Calculated properties

## Al1 C1 Co2 Y1 (Cmcm, No. 63)
r2SCAN+SOC results
density of states within about 0.4 eV of the Fermi level: 0.571 states/eV per atom

## Li2ReO3 (R-3c)
r2SCAN+rVV10 results
density of states within about 0.4 eV of the Fermi level: 0.121 states/eV per atom
spin polarisation near the Fermi level: 14.92 %
largest spin moment on one atom: 1.780 μB

## HfZrMoN3 (P63mc), neutral Zr-on-Mo antisite, 48-atom cell
r2SCAN+SOC results
density of states within about 0.4 eV of the Fermi level: 0.405 states/eV per atom

## Ag11CuSn3Sb (Pmm2), Li substituting for Ag (site 6 of 6), 1 in 22
r2SCAN+SOC results
density of states within about 0.4 eV of the Fermi level: 0.254 states/eV per atom

## La4 Rh1 (I41/amd, No. 141), La_Rh⁰ center, 30-atom cell
optB88-vdW results
density of states within about 0.4 eV of the Fermi level: 1.321 states/eV per atom

## Pt2 Se5 Te3 Ti2 (P3m1, No. 156)
rVV10 results
density of states within about 0.4 eV of the Fermi level: 0.543 states/eV per atom
spin polarisation near the Fermi level: 8.77 %
largest spin moment on one atom: 0.186 μB

## As3 Mo1 Nb1 (C2/m, No. 12), P_As center (next to 3 Mo and 1 Nb), 1 in 18
rev-vdW-DF2 results
density of states within about 0.4 eV of the Fermi level: 0.469 states/eV per atom

## N3 Nb2 Ta1 (P-3m1, No. 164), Va_N⁰ center (site 1 of 4), 48-atom cell
PBEsol results
density of states within about 0.4 eV of the Fermi level: 0.277 states/eV per atom

## Pt2 Si1 (P31m, No. 157), Ru_Pt center (11-fold site), 1 in 18
HSE06 results
density of states within about 0.4 eV of the Fermi level: 0.195 states/eV per atom

## h-TiAl2, Ag_Ti center, 5.56% Ag
HSE06 results
density of states within about 0.4 eV of the Fermi level: 0.337 states/eV per atom

## HfTi5In6 (Immm)
r2SCAN results
density of states within about 0.4 eV of the Fermi level: 0.732 states/eV per atom

## Mn4 Ti1 W1 (F-43m, No. 216), H_i⁰ center, 24-atom cell
HSE06 results
density of states within about 0.4 eV of the Fermi level: 0.744 states/eV per atom